Calculated properties

Q: What does RPBE//rev-vdW-DF2 give for Mo(OH)N* → MoN* + OH* on the Mo/N-terminated β-Mo2N(001) surface (remark: this method puts whole depositions too far uphill)?
A: The energy change of the surface reaction, each species adsorbed on its own is 1.12 eV.

Q: What does TASK give for interstitial H near the HfO2/Si(001) interface (6.9 Å into the amorphous HfO2 from interface 2, the lower (001) face of Si against HfO2, bonded to 1 O at charge +1, bonded to 2 Hf at charge -1) (remark: one site in one model; shallow levels aren't counted)?
A: The thermodynamically stable charge state with the Fermi level at the Si valence band maximum is 1 e and the equilibrium defect charge for the Fermi level at E_C of Si is -1 e.

Task: estimate the harmonic transition-state theory on r2SCAN+rVV10//rev-vdW-DF2 result for dissociation of adsorbed Ir(PF3) into Ir* and PF3* on Ir(111) (remark: the same calculation in rev-vdW-DF2 missed its lab check on barriers).
Answer: log10 of the rate constant of the forward reaction in s⁻¹ at 200 °C 6.7, log10 of the rate constant of the forward reaction in s⁻¹ at 300 °C 7.7, log10 of the rate constant of the forward reaction in s⁻¹ at 400 °C 8.4 and log10 of the backward rate constant in site⁻¹ s⁻¹ at 300 °C and unit coverages 6.9

Q: What does DFT (PBEsol) give for w-GaN:Y with Y at 4.17% of cation sites (relaxed lattice parameters and positions (zero stress), one Ga46Y2N48 SQS, no configurational averaging) (remark: not checked against measurements)?
A: The unit-cell dimension a is 3.207 angstrom and the c is 5.208 angstrom.

Task: estimate the HSE06-D3(BJ)//r2SCAN+rVV10 result for the reaction BaI* + F* → Ba vacancy + BaFI(g) at a top Ba atom (originally bonded to 7 F) on BaF2 (111) (1.48 nm² supercell) (remark: not checked against measurements).
Answer: energy required for desorption of the etch product 5.97 eV

Task: estimate the DFT (r2SCAN) result for vacancy-mediated Mg diffusion in hexagonal WC (space group P-6m2) (substitutional on the W site, paired with V_W).
Answer: Bader charge of Mg in the lowest-energy configuration 1.67 e, magnetic moment of Mg in the lowest-energy state 0.0 Bohr magnetons, relaxation volume in the lowest-energy state -0.8 Å³, closest Mg-C contact in the lowest-energy structure 2.23 angstrom and closest Mg-W contact in the lowest-energy structure 2.80 angstrom

Q: What does r2SCAN+rVV10 on rev-vdW-DF2 geometries give for single Au atom on suspended single-layer 1H-TaS2 with one V_S in the top face (remark: not checked against measurements; noisy, as this method makes the sheet falsely magnetic)?
A: The penetration barrier from above, relative to the landing site is 4.33 eV and the E_a for penetration of the sheet from below, from the landing site is 4.33 eV.

Q: What does r2SCAN with half a core hole give for an O atom (neighbours Ga at 1.81 Å (which has 4 O), Zn at 1.88 Å (4 O), Zn at 1.91 Å (4 O); 2.96 Å from the defect) at an O vacancy (charge +2; the missing O was bonded to 1 Ga and 3 Zn; nearest metals Zn at 2.0 Å, Zn at 2.5 Å, Zn at 2.7 Å, Ga at 2.8 Å and Ga at 3.1 Å) in amorphous phase of In-Ga-Zn-O with 1:3:6 cation stoichiometry (remark: such values missed their lab check; a learned potential made the glass; includes a lasting rearrangement of the glass)?
A: The shift in the O K-edge absorption threshold with respect to the same atom without the defect is -0.36 eV and the shift in the center of gravity of the O K-edge absorption relative to the same atom without the defect is 0.32 eV.

Task: estimate the LAK + defect scattering theory result for interstitial Nb in hexagonal NbSi2 (space group P6_222) (remark: not checked against measurements; less reliable, as a host atom has left its site).
Answer: direction-averaged residual resistivity per atomic percent in the dilute limit 75.5 μΩ cm per at.%

Q: What does hybrid DFT (HSE06) give for tungsten substituting for molybdenum next to one hydrogen adatom in free-standing monolayer 2H-MoS2 (remark: a charge is only barely stable; such values missed their lab check)?
A: The (0/−) acceptor level above the valence band is 2.13 eV, the (0/−) acceptor level below the conduction band is 0.09 eV and the vacuum-referenced (0/-1) charge transition level is -4.25 eV.

Task: estimate the r2SCAN + a Boltzmann size-effect model result for orthorhombic Mo2CoB2 (space group Immm) (J ⟂ [11-1] within the (101) surface plane, single crystal, Fuchs-Sondheimer-type diffuse surfaces with p = 0) (remark: not checked against measurements; its bulk resistivity comes from a calculation that missed its lab check).
Answer: ρ(295 K) of a square wire, w = h = 5 nm 37.2 μΩ·cm, ρ(295 K) of a square wire, w = h = 10 nm 27.3 μΩ·cm and ρ(295 K) of a square wire, w = h = 20 nm 22.6 μΩ·cm

Task: estimate the PBEsol + Boltzmann transport with a constant relaxation time result for Hf3Te2 (space group I4/mmm) (r2SCAN structure) (remark: the same calculation in r2SCAN missed its lab check on Hall coefficients for a constant mean free path; without dispersion, so weakly bound layers or chains may lie too far apart; so anisotropic that a polycrystal's value can lie far from the mean).
Answer: normal Hall coefficient at 295 K (low field along a, negative for n-type conduction) 6.79 ×10⁻¹⁰ m³/C, low-field ordinary Hall coeff. (295 K, B ∥ c, n-type negative) -3.70 ×10⁻¹⁰ m³/C and orientationally averaged weak-field ordinary Hall coefficient at 295 K 3.29 ×10⁻¹⁰ m³/C